Simulation summary

Within PBEsol+SOC, Cu2AlGaSe4 (#82) is found to have a mean electron effective mass of 0.07 m_e.